Calculations on a capacitor at V = 0 (film: wurtzite Al0.67Sc0.33N (0001), both electrodes: TaC (111) with Ta termination) (8 cation planes thick, ordered alloy with zigzag chains of the rarer cation, rock-salt TaC strained to fit the film, abrupt single-domain model) with r2SCAN+rVV10 (remark: not checked against measurements) yield an out-of-plane strain in the film's middle (relative to the bulk at the same in-plane lattice) of -0.9 % and a mean out-of-plane polar cation-anion offset in the bulk of 0.50 Å.

Calculations on a capacitor at V = 0 (film: wurtzite GaN (0001), both electrodes: NbN (111) with Nb termination) (8 cation planes thick, rock-salt NbN strained to fit the film, single domain) with r2SCAN+rVV10 (remark: not checked against measurements; an interface reacted) yield an out-of-plane strain in the film's middle (relative to the bulk at the same in-plane lattice) of -0.2 %.

Calculations on a capacitor at V = 0 (film: wurtzite Al0.67Sc0.33N (0001), both electrodes: HfN (111) with Hf termination) (8 cation planes thick, ordered alloy with zigzag chains of the rarer cation, rock-salt HfN strained to fit the film, abrupt single-domain model) with r2SCAN+rVV10 (remark: not checked against measurements) yield an out-of-plane strain in the film's middle (relative to the bulk at the same in-plane lattice) of -0.2 % and a mean out-of-plane polar cation-anion offset in the bulk of 0.50 Å.

Calculations on a shorted capacitor of tetragonal (P4mm) KNbO3 (001) between Ir-ended IrAl(001) electrodes (17 cation planes thick, ending in NbO2, CsCl-type IrAl strained to fit the film, abrupt single-domain model) with r2SCAN+rVV10 (remark: not checked against measurements; the electrode is strained by up to 6.1%) yield an out-of-plane strain in the film's middle (relative to the bulk at the same in-plane lattice) of -0.6 %.

With r2SCAN+rVV10, we obtain for a shorted capacitor of tetragonal (P4mm) PbTiO3 (001) between Co-ended CoAl(001) electrodes (17 cation planes thick, ending in TiO2, CsCl-type CoAl strained to fit the film, abrupt single-domain model) (remark: not checked against measurements) an out-of-plane strain in the film's middle (relative to the bulk at the same in-plane lattice) of -1.9 % and a mean out-of-plane polar cation-anion offset in the bulk of 0.41 Å.

With r2SCAN+rVV10, we obtain for a shorted MIM structure with ruthenium-terminated RuAl(001) plates and a (001)-oriented P4mm BaTiO3 insulator (16 cation planes thick, ending in TiO2 below and BaO above, CsCl-type RuAl strained to fit the film, abrupt single-domain model, polarized away from the top interface) (remark: not checked against measurements; the electrode is strained by up to 5.9%) an out-of-plane strain in the film's middle (relative to the bulk at the same in-plane lattice) of -0.2 %.

Calculations on a P4mm PbZr0.5Ti0.5O3(001) slab between two NbO2-terminated SrNbO3(001) electrodes held at the same potential (17 cation planes thick, ending in PbO, ordered alloy, cubic perovskite SrNbO3 strained to fit the film, abrupt single-domain model) with r2SCAN+rVV10 (remark: not checked against measurements) yield an out-of-plane strain in the film's middle (relative to the bulk at the same in-plane lattice) of -0.4 % and a mean out-of-plane polar cation-anion offset in the bulk of 0.42 Å.

With r2SCAN+rVV10, we obtain for a w-Al0.67Sc0.33N(0001) capacitor (Al(111) electrodes, shorted, V = 0) (8 cation planes thick, ordered alloy with zigzag chains of the rarer cation, fcc Al strained to fit the film, abrupt single-domain model, with 1 N removed and 1 O added for each outermost cation at its top interface, polarized toward the top interface) (remark: not checked against measurements; an electrode reconstructed) an out-of-plane strain in the film's middle (relative to the bulk at the same in-plane lattice) of -0.8 %.

Calculations on a shorted capacitor of tetragonal (P4mm) KNbO3 (001) between TiC(001) electrodes (17 cation planes thick, ending in KO, rock-salt TiC strained to fit the film, abrupt single-domain model) with r2SCAN+rVV10 (remark: not checked against measurements; the electrode is strained by up to 8.1%) yield an out-of-plane strain in the film's middle (relative to the bulk at the same in-plane lattice) of -1.3 %.

With r2SCAN+rVV10, we obtain for a P4mm PbTiO3(001) slab between two RuO2-terminated SrRuO3(001) electrodes held at the same potential (17 cation planes thick, ending in PbO, at -3% biaxial strain, cubic perovskite SrRuO3 strained to fit the film, abrupt single-domain model) (remark: not checked against measurements) an out-of-plane strain in the film's middle (relative to the bulk at the same in-plane lattice) of -1.9 % and a mean out-of-plane polar cation-anion offset in the bulk of 0.60 Å.

With r2SCAN+rVV10, we obtain for a shorted capacitor of wurtzite GaN (0001) between Ti(0001) electrodes (8 cation planes thick, hcp Ti strained to fit the film, single domain) (remark: not checked against measurements; an electrode reconstructed; an interface reacted) an out-of-plane strain in the film's middle (relative to the bulk at the same in-plane lattice) of 0.1 %.